{"compound": "Si–O bond rupture in Si(OH)₃-OH on reaction with NH₃ in aqueous medium", "system": "microsolvated by 3 extra waters, 1 mol/L etchant, associative route", "method": "ωB97M-V/C-PCM//B3LYP-D4", "remark": "this method missed its lab check", "ΔG of the reactant complex vs. separated reactants (25 °C) [kJ/mol]": 8.3, "G(TS1) − G(separated reactants) for Si–N formation at 25 °C [kJ/mol]": 56.1, "ΔG of the first intermediate (adduct) vs. separated reactants at 25 °C [kJ/mol]": 43.3, "ΔG(separated reactants → adduct Int2) at 25 °C [kJ/mol]": 111.3, "Gibbs free energy of the product complex relative to the separated reactants at 25 °C [kJ/mol]": 51.1}
{"compound": "electron-impact ion-pair formation from gas-phase ZrOBr giving ZrO⁺ and Br⁻", "method": "CCSD(T)//ωB97X-D3(BJ)", "remark": "not checked against measurements; some of this molecule's thresholds have a large triples correction", "thermodynamic energy threshold E_thr at 0 K [eV]": 7.70}
{"compound": "unpassivated AlN(101̄0) surface", "system": "etch step HCl(g) → Cl (on 1 Al) + H (on 1 N) (HCl splitting its H-Cl bond, starting over Al and N), in-plane cell area of 0.93 nm²", "method": "r2SCAN+rVV10", "calculated band gap of the thin slab before the reaction step, including surface states [eV]": 3.12, "calculated Eg of the thin slab with adsorbed products, surface states included [eV]": 2.71}
{"compound": "clean Cu(111) surface versus an a-HfO₂ surface with 6.7 OH groups per nm²", "system": "initial uptake of (cyclopentadienyl)tris(dimethylamido)hafnium after the inhibitor 2,2,6,6-tetramethyl-3,5-heptanedione (enol) (100 Pa; a full layer wherever it stays), precursor gas at 10 Pa", "method": "transition-state theory on rev-vdW-DF2//r2SCAN+rVV10 (no better than guessing on published processes)", "remark": "this method missed its lab check on sticking probabilities; first steps on ideal surfaces, not a film's selectivity; one patch of a glass that a learned potential made; this approach missed its lab check on selectivity; uptake on Cu(111) is rough", "base-10 logarithm of the uptake rate on Cu(111) relative to HfO₂ at 150 °C": 56.3}
{"compound": "first intermediate in the aqueous cleavage of the Si-Si bond of SiH2(OH)-SiF3 (a cluster model of silicon) by OH⁻", "system": "3 further explicit waters, etchant at 1 mol/L, associative path; at this point: adduct", "method": "B3LYP-D4/C-PCM", "d(Si–Si) for the bond to the leaving group [Å]": 2.561}
{"compound": "gas-phase ion-pair formation e⁻ + Ir(Me-amd)(C2H4)2 → Ir(C2H4)2⁺ + Me-amd⁻ + e⁻", "system": "Me-amd: N,N'-dimethylacetamidinato", "method": "PBE0-D3(BJ)//ωB97X-D3(BJ)", "remark": "not checked against measurements; a ground state's spin is unsure", "thermodynamic energy threshold E_thr at 0 K [eV]": 9.30}
{"compound": "wurtzite AlN with Zn on 8.33% of the cation sites and Hf on 8.33% of the cation sites", "system": "(0001) film at +2% biaxial strain, one quasi-random Al40Zn4Hf4N48 cell, single domain", "method": "r2SCAN+rVV10", "frozen-ion piezoelectric constant e33 [C/m²]": -0.40, "internal-strain term of e33 [C/m²]": 2.62, "clamped-ion component C33 of the elastic tensor [GPa]": 408}
{"compound": "amorphous InGaZnO4", "system": "O atom (bonded to 2 In, 1 Ga and 1 Zn; 2.47 Å from the defect) at an O vacancy holding one H (charge -1; as H on metal; the missing O was bonded to 2 In and 1 Ga; nearest metals Ga at 2.1 Å, Ga at 2.3 Å, In at 2.6 Å, In at 2.8 Å and In at 3.5 Å)", "method": "LAK on r2SCAN geometries", "remark": "such values missed their lab check; a learned potential made the glass; it may ionize in a larger cell; metals trap two of the electrons, and in HSE06 such forms are almost never as stable as charge +1", "¹⁷O quadrupole coupling constant (C_Q) [MHz]": 2.71}
{"compound": "the reaction SiF2* → SiF* + F* on Si-terminated PtSi(011) (axes b < a < c)", "method": "harmonic transition-state theory on optB88-vdW//rev-vdW-DF2", "remark": "the same calculation in rev-vdW-DF2 missed its lab check on barriers", "log10 of the rate constant of the forward reaction in s⁻¹ at 200 °C": 4.7, "log10 of the rate constant of the forward reaction in s⁻¹ at 300 °C": 6.0, "log10 of the rate constant of the forward reaction in s⁻¹ at 400 °C": 7.0, "log10 of the reverse rate constant in s⁻¹ at 300 °C, per site at unit coverages": 4.0, "log10 of the reactive sticking coefficient at 300 °C": 0.0}
{"compound": "benzene adsorbed on a free monolayer of MoS2", "system": "molecular adsorption, coverage 0.72 nm⁻²", "method": "HSE06-D3//r2SCAN+rVV10", "remark": "not checked against measurements", "E_ads (negative for stable adsorption) [eV]": -0.70}
{"compound": "amorphous In-Ga-Zn-O (In:Ga:Zn = 2:3:1)", "system": "O atom (neighbours Ga at 1.88 Å (which has 4 O), In at 2.08 Å (6 O), In at 2.16 Å (5 O); 3.24 Å from the defect) at an O vacancy holding two H (charge +1; as H2; the missing O was bonded to 1 In, 2 Ga and 1 Zn; nearest metals Ga at 2.1 Å, Ga at 2.3 Å, In at 2.4 Å, Zn at 2.8 Å and Ga at 3.4 Å)", "method": "DFT-r2SCAN", "remark": "a learned potential made the glass; this form is never the stable one in HSE06", "l = 0 component of the spin population in the atom's PAW augmentation sphere [electrons]": 0.011, "p-projected spin density integrated over the atomic PAW sphere [electrons]": 0.042}
{"compound": "aqueous conversion of [Cd(C3H4N2)(OH)(H2O)4]⁺ (octahedral, singlet, ligand bound by 1 ring N, protonated at ring N) to [Cd(C3H4N2)(OH)(H2O)3]⁺ (trigonal bipyramidal, singlet, ligand bound by 1 ring N, protonated at ring N)", "system": "balanced by liquid water; ligand, in any protonation state: imidazole", "method": "ωB97M-V/SMD//B3LYP-D4 with no outer waters", "remark": "not checked against measurements", "change in standard Gibbs free energy at 25 °C [kJ/mol]": -3.8}
{"compound": "LiTaO₃ (112̄0)", "space_group": "R3c", "system": "LiNbO3-type structure, 15.4 Å slab, relaxed in the 1×1 cell, a cut that shares one atomic plane's atoms between the two sides, with Li and Ta outermost on both sides, for the Li atom 0.70 Å below the outermost atom", "method": "DFT-r2SCAN", "remark": "may depend on the slab's thickness; the slab may have begun to change phase, so it may depend on the thickness", "vertical shift from the bulk lattice site (positive towards the vacuum) [Å]": 0.27, "lateral atomic relaxation from the bulk-truncated position [Å]": 0.85, "q_Bader [e]": 0.92, "shortest Li-O interatomic distance [Å]": 2.033}
{"compound": "bare WC(0001), ending in W", "system": "reaction aniline → C6H6N* + H* (by C-H scission), 0.88 nm² cell, gas at 10 Pa", "method": "transition-state theory on r2SCAN+rVV10", "remark": "this method missed its lab check on sticking probabilities; with estimated vibrations", "log10(A / s⁻¹) for the reaction from the adsorbed state at 250 °C": 13.3, "base-10 logarithm of the unimolecular rate constant from the adsorbed state in s⁻¹ at 250 °C": 3.0}
{"compound": "GeSi₃", "space_group": "P4̄m2", "system": "substitutional K impurity at the Si site, chemically ordered alloy, 2g lattice site, coordination shell of 2 Si and 2 Ge with mean radius 2.38 Å", "method": "DFT-HSE06", "remark": "may be too deep; this method missed its lab check on levels", "no-phonon line energy for electron trapping by the defect in charge state +1 [eV]": 0.73}
{"compound": "L12 YPt3", "space_group": "Pm-3m", "system": "r2SCAN structure", "method": "DFT-HSE06", "mean Fermi velocity vF [×10⁵ m/s]": 6.92}
{"compound": "amorphous Si3N4 with 4.3 NH2 and 4.3 NH per nm²", "system": "reaction [CH3O3S]* + MoO2Cl2 → Cl* + [CH3O3S]MoO2Cl at a full inhibitor layer of methanesulfonic acid (bound by MeSO3H + NH2* → CH3SO3* + NH3; 3.4 per nm²), less one molecule per cell,, 1.16 nm² cell", "method": "r2SCAN+rVV10", "remark": "not checked against measurements; its edge-sharing tetrahedra may be unusually reactive; one patch of a glass that a learned potential made; the slab has a lower form", "ETS relative to the separated reactants [eV]": 1.38, "activation barrier relative to the adsorbed state [eV]": 2.42, "energy of the adsorbed products relative to the separated reactants [eV]": -0.24, "reaction energy from the separated reactants to the separated products [eV]": 0.87}
{"compound": "amorphous SiO₂ surface bearing 4.1 OH per square nanometre", "system": "etch step (*O)3Si(OH) + HI(g) → (*O)3SiI + H2O(g) (HI replacing OH), one Si at the site coordinated before the step to O at 1.59, 1.61, 1.64 and 1.65 Å, 1.45 nm² simulation cell", "method": "transition-state theory on RPBE//r2SCAN+rVV10", "remark": "r2SCAN+rVV10 missed its lab check on barriers; a lower path may exist; one patch of a glass that a learned potential made; one site of one small amorphous model; the surface is metastable, as it has a lower form", "lg(r/s⁻¹) per free surface site at 25 °C, starting from the gas at a pressure of 1 Torr": -26.4, "lg(r/s⁻¹) per free surface site at 250 °C, starting from the gas at a pressure of 1 Torr": -13.9, "lg(r/s⁻¹) per free surface site at 600 °C, starting from the gas at a pressure of 1 Torr": -7.2}
{"compound": "OH-terminated α-Al₂O₃(0001) with a bridging-OH coverage of 15.3 per nm²", "system": "reaction O-H* + O-Hf(OH)3* → (O)2Hf(OH)2* + H2O (condensation; following O-H* + HfCl4 → O-HfCl3* + HCl and then O-HfCl3* + H2O → O-HfCl2(OH)* + HCl and then O-HfCl2(OH)* + H2O → O-HfCl(OH)2* + HCl and then O-HfCl(OH)2* + H2O → O-Hf(OH)3* + HCl; the grafted Hf is bonded to one O and two OH of the surface), surface supercell of 1.37 nm²", "method": "ωB97M-V//r2SCAN+rVV10", "remark": "not checked against measurements", "forward activation energy [eV]": 0.71, "reverse barrier height with respect to the products in their adsorbed state [eV]": 0.39, "Ea,overall incl. desorption (largest energy increase from any state to a later one) [eV]": 1.72}
{"compound": "gas-phase EI fragmentation pathway NbH₅ + e⁻ → NbH₄ + H⁺ + 2e⁻", "method": "r2SCAN-D4//ωB97X-D3(BJ)", "remark": "not checked against measurements", "thermodynamic energy threshold E_thr at 0 K [eV]": 16.00}
{"compound": "H/Si(110) at a coverage of one H on every top-layer Si atom", "system": "etch step (*Si)(*SiH)SiF2 + H2O2(g) → (*Si)SiF2(OH) + *SiH(OH) (H2O2 breaking the Si-Si chain bond; once the site has reacted with 1 HF), in-plane cell area of 1.25 nm²", "method": "r2SCAN+rVV10", "change in zero-point energy from the separated reactants to the product [eV]": 0.10}
{"compound": "SrTiO₃ in the perovskite structure with 1 Y and 1 F substituting for Ti and O, respectively, per 4 f.u.", "system": "lowest-energy configuration found, zero stress, space group P1, pseudocubic axes with a ≤ b ≤ c", "method": "DFT (LDA)", "remark": "the same calculation in PBEsol on the r2SCAN+rVV10 structure missed its lab check", "optical dielectric constant ε_opt (E ∥ a)": 5.25, "ion-clamped dielectric constant along b": 4.80, "c-axis electronic dielectric constant": 5.00}
{"compound": "amorphous HfO2 with 6.7 OH per nm²", "system": "reaction MoO2Cl2 → MoO2Cl* + Cl* at a full inhibitor layer of butanethiol (bound by BuSH + OH* → C4H9S* + H2O; 3.3 per nm²), less one molecule per cell,, 1.19 nm² cell", "method": "optB88-vdW//r2SCAN+rVV10", "remark": "not checked against measurements; from a constrained structure, not a true saddle; one patch of a glass that a learned potential made", "ETS relative to the separated reactants [eV]": -1.03, "activation barrier relative to the adsorbed state [eV]": 0.17, "ETS(inhibited) − ETS(uninhibited), each at its best site [eV]": 0.49}
{"compound": "ZrO2", "space_group": "Pca21", "system": "Al on Zr's site", "method": "r2SCAN with HSE06 band edges", "remark": "the host's gap may be too narrow; the carriers probably lie mostly on the host's atoms; this method missed its lab check", "transition level ε(1+/1−) measured from the VBM [eV]": 1.22, "transition level ε(1+/1−) measured down from the CBM [eV]": 4.28}